At the PBE+D3(BJ) level, a two-dimensional crystal of InTe (P-6m2, no. 187) (1-layer slab) shows a mean nearest-neighbour (NN) spacing of 2.823 Å, a vertical distance between the top and bottom atoms of 5.608 Å and a unit-cell edge length a of 4.308 Å.

According to PBEsol, the (110) surface of WMoSi4 (Imma) (3.9 Å film) has a mean nearest-neighbour (NN) spacing of 2.404 Å, a distance between the top and bottom atomic planes of the slab of 3.723 Å and a smallest interatomic separation of 2.334 Å.

According to PBE, the (001) surface of TiAl2 (I41/amd) (12.2 Å film) has a mean nearest-neighbour (NN) spacing of 2.734 Å, a distance between the top and bottom atomic planes of the slab of 10.34 Å and a smallest interatomic separation of 2.695 Å.

According to PBEsol, Cu2SnS3(010) (Cc, no. 9) (film 17.1 angstroms in thickness) has a mean nearest-neighbour (NN) spacing of 2.281 Å, a distance between the top and bottom atomic planes of the slab of 15.60 Å and a smallest interatomic separation of 2.192 Å.

According to PBE, a two-dimensional crystal of CdPbSn2Cl8 has a mean nearest-neighbour (NN) spacing of 2.774 Å, a vertical distance between the top and bottom atoms of 3.094 Å, a unit-cell edge length a of 8.436 Å, a unit cell dimension b of 14.61 Å, a mean interatomic distance between lead and its 6 nearest neighbouring atoms of 2.927 Å and a mean interatomic distance between cadmium and its 6 nearest neighbouring atoms of 2.699 Å.

At the PBE+D3(BJ) level, a two-dimensional crystal of CaBiS2F (P4/nmm, no. 129) (1-layer slab) shows a mean nearest-neighbour (NN) spacing of 2.505 Å, a vertical distance between the top and bottom atoms of 10.83 Å and a unit-cell edge length a of 3.917 Å.

According to PBEsol, Sn2GeSeTe2(11-20) (P3m1, no. 156) (film 6.4 angstroms in thickness) has a mean nearest-neighbour (NN) spacing of 2.715 Å, a distance between the top and bottom atomic planes of the slab of 4.334 Å and a smallest interatomic separation of 2.561 Å.

According to PBE, Fe2CoAu(110) (Pmmm, no. 47) (film 4.3 angstroms in thickness) has a mean nearest-neighbour (NN) spacing of 2.435 Å, a distance between the top and bottom atomic planes of the slab of 2.767 Å and a smallest interatomic separation of 2.344 Å.

At the PBE+D3(BJ) level, a sheet of Ta2PdS6 (C2/m) (1 layer) shows a mean nearest-neighbour (NN) spacing of 2.409 Å, a vertical distance between the top and bottom atoms of 3.684 Å, a unit-cell edge length a of 3.250 Å and a unit cell dimension b of 18.13 Å.

At the PBEsol level, CoNi2Al3(10-10) (P-3m1, no. 164) (film 14.0 angstroms in thickness) shows a mean nearest-neighbour (NN) spacing of 2.417 Å, a distance between the top and bottom atomic planes of the slab of 12.73 Å and a smallest interatomic separation of 2.311 Å.

At the PBEsol level, a (010)-cut slab of CoFe (film thickness ~8 Å, {110}-oriented with respect to the parent cubic axes, Ru in place of the outermost Fe) shows a mean nearest-neighbour (NN) spacing of 2.400 Å, a vertical distance between the top and bottom atoms of 6.150 Å and a nearest-neighbour distance from a substitution site to the rest of the slab of 2.417 Å.

According to PBE+D3(BJ), a sheet of HfPtS4 (P2/m) (1 layer) has a mean nearest-neighbour (NN) spacing of 2.443 Å, a vertical distance between the top and bottom atoms of 2.974 Å, a unit-cell edge length a of 3.578 Å and a unit cell dimension b of 5.879 Å.

At the PBEsol level, Mn2Sb(100) (P4/nmm, no. 129) (film 9.7 angstroms in thickness) (remark: not the ground state) shows a mean nearest-neighbour (NN) spacing of 2.590 Å, a distance between the top and bottom atomic planes of the slab of 8.252 Å and a smallest interatomic separation of 2.520 Å.

According to PBEsol, Si2CGe(010) (Cm, no. 8) (film 8.6 angstroms in thickness) has a mean nearest-neighbour (NN) spacing of 2.011 Å, a distance between the top and bottom atomic planes of the slab of 8.442 Å and a smallest interatomic separation of 1.799 Å.

At the r2SCAN level, layered hexagonal AlN(10-10) (film 8.6 angstroms in thickness) shows a mean nearest-neighbour (NN) spacing of 1.878 Å, a distance between the top and bottom atomic planes of the slab of 6.704 Å and a smallest interatomic separation of 1.856 Å.

According to r2SCAN, WZ GaAs(10-10) (film 13.7 angstroms in thickness) has a mean nearest-neighbour (NN) spacing of 2.424 Å, a distance between the top and bottom atomic planes of the slab of 12.03 Å and a smallest interatomic separation of 2.355 Å.

At the PBEsol level, Li2TaSbO6(11-20) (R-3, no. 148) (film 10.3 angstroms in thickness) shows a mean nearest-neighbour (NN) spacing of 1.931 Å, a distance between the top and bottom atomic planes of the slab of 9.596 Å and a smallest interatomic separation of 1.791 Å.

At the LDA level, AgInTe2 chalcopyrite(110) (film 9.0 angstroms in thickness) shows a mean nearest-neighbour (NN) spacing of 2.695 Å, a distance between the top and bottom atomic planes of the slab of 7.607 Å and a smallest interatomic separation of 2.641 Å.

At the PBE level, the (110) surface of CuZnSn (Fmmm) (6.8 Å film) shows a mean nearest-neighbour (NN) spacing of 2.584 Å, a distance between the top and bottom atomic planes of the slab of 5.860 Å and a smallest interatomic separation of 2.509 Å.

According to PBEsol, the (11-20) surface of CdHgTe2 (P3m1) (4.6 Å film) has a mean nearest-neighbour (NN) spacing of 2.726 Å, a distance between the top and bottom atomic planes of the slab of 2.796 Å and a smallest interatomic separation of 2.725 Å.

According to PBE+D3(BJ), a two-dimensional crystal of Bi4Sb2Te9 (C2/m, no. 12) (N = 2 layers) has a mean nearest-neighbour (NN) spacing of 3.056 Å, a vertical distance between the top and bottom atoms of 17.76 Å and a mean interlayer distance of 10.15 Å.

At the PBE level, MnP-type RhGe(001) (film 13.0 angstroms in thickness) shows a mean nearest-neighbour (NN) spacing of 2.473 Å, a distance between the top and bottom atomic planes of the slab of 11.72 Å and a smallest interatomic separation of 2.452 Å.

According to PBE, the (10-10) surface of PdNi2 (P-3m1) (11.4 Å film) has a mean nearest-neighbour (NN) spacing of 2.464 Å, a distance between the top and bottom atomic planes of the slab of 9.676 Å and a smallest interatomic separation of 2.397 Å.

According to r2SCAN, TaVO5(010) (P21/m, no. 11) (film 3.7 angstroms in thickness) has a mean nearest-neighbour (NN) spacing of 1.761 Å, a distance between the top and bottom atomic planes of the slab of 2.210 Å and a smallest interatomic separation of 1.626 Å.

At the PBEsol level, HfWO4(100) (P21, no. 4) (film 9.8 angstroms in thickness) shows a mean nearest-neighbour (NN) spacing of 2.002 Å, a distance between the top and bottom atomic planes of the slab of 9.040 Å and a smallest interatomic separation of 1.890 Å.

At the PBE level, L12 TaIr3(111) (Pm-3m, no. 221) (film 6.8 angstroms in thickness) shows a mean nearest-neighbour (NN) spacing of 2.706 Å, a distance between the top and bottom atomic planes of the slab of 4.396 Å and a smallest interatomic separation of 2.696 Å.

At the PBEsol level, TaWMo(100) (Fmm2, no. 42) (film 7.9 angstroms in thickness) shows a mean nearest-neighbour (NN) spacing of 2.603 Å, a distance between the top and bottom atomic planes of the slab of 6.339 Å and a smallest interatomic separation of 2.529 Å.

At the r2SCAN+D3(BJ) level, a sheet of BiSbSeTe2 (P2/m) (1 layer) shows a mean nearest-neighbour (NN) spacing of 2.995 Å, a vertical distance between the top and bottom atoms of 7.188 Å, a unit-cell edge length a of 4.234 Å and a unit cell dimension b of 7.348 Å.

According to PBE, a (001)-cut slab of NiSi (thickness ≈ 11 Å, Al substituted for the outermost Si) has a mean nearest-neighbour (NN) spacing of 2.283 Å, a vertical distance between the top and bottom atoms of 10.08 Å and a nearest-neighbour distance from a substitution site to the rest of the slab of 2.335 Å.

At the PBEsol level, orthorhombic ZnGeN2(100) (film 10.9 angstroms in thickness) shows a mean nearest-neighbour (NN) spacing of 1.850 Å, a distance between the top and bottom atomic planes of the slab of 9.336 Å and a smallest interatomic separation of 1.754 Å.

According to PBE, the (100) surface of Na5Cl3I2 (C2/m) (6.1 Å film) has a mean nearest-neighbour (NN) spacing of 2.689 Å, a distance between the top and bottom atomic planes of the slab of 4.345 Å and a smallest interatomic separation of 2.605 Å.

At the PBE+D3(BJ) level, a two-dimensional crystal of t-BaSnF4 (N = 2 layers) shows a mean nearest-neighbour (NN) spacing of 2.343 Å and a vertical distance between the top and bottom atoms of 19.16 Å.